Crystal, Symmetry, System, Method, Result
tetragonal intermetallic Ru₂PtAl₃, P4/mmm, "(101)-oriented surface, film thickness 8.6 Å", r²SCAN+SOC, work function Φ 3.92 eV
monoclinic MoSe₂Te₁₀Ti₄W, Cm, -, optB88-vdW, D(E) averaged from about 0.4 eV below to about 0.4 eV above E_F 0.757 states/eV per atom